| Crystal | Case | Method | Remark | Result |
|---|---|---|---|---|
| clean Cu(111) | reaction [CHO2]* + HfCl4 → Cl* + [CHO2]HfCl3* at a full inhibitor layer of HCOOH (bound by HCOOH → CHO2* + ½ H2; 6.7 per nm²), 1.48 nm² cell | r²SCAN+rVV10 | - | interatomic distance between the reacting hafnium and oxygen atoms at the transition state 3.58 Å; interatomic distance between the reacting hafnium and chlorine atoms at the transition state 3.15 Å; interatomic distance between the reacting chlorine and copper atoms at the transition state 3.04 Å |
| clean Ru(0001) | reaction Hf(OtBu)4 → Hf(OtBu)3* + OtBu* (Hf(OtBu)4 = tetrakis(tert-butoxo)hafnium) at a full inhibitor layer of butanal (bound by butanal → C4H7O* + ½ H2; 3.8 per nm²), less one molecule per cell,, 1.57 nm² cell | r²SCAN+rVV10 | an unconfirmed saddle; the inhibitors move aside, over an unknown barrier | interatomic distance between the reacting hafnium and oxygen atoms at the transition state 2.92 Å; interatomic distance between the reacting oxygen and ruthenium atoms at the transition state 2.26 Å |
| amorphous SiO2 with 4.1 OH per nm² | reaction [CH3O3S]* + Hf(NMe2)4 → NMe2* + [CH3O3S]Hf(NMe2)3 (Hf(NMe2)4 = tetrakis(dimethylamido)hafnium) at a full inhibitor layer of methanesulfonic acid (bound by MeSO3H + OH* → CH3SO3* + H2O; 3.4 per nm²), less one molecule per cell,, 1.45 nm² cell | r²SCAN+rVV10 | an unconfirmed saddle; one patch of a glass that a learned potential made; the slab has a lower form | interatomic distance between the reacting hafnium and oxygen atoms at the transition state 3.52 Å; interatomic distance between the reacting nitrogen and silicon atoms at the transition state 2.97 Å; interatomic distance between the reacting hafnium and nitrogen atoms at the transition state 2.13 Å; interatomic distance between the reacting oxygen and silicon atoms at the transition state 1.67 Å |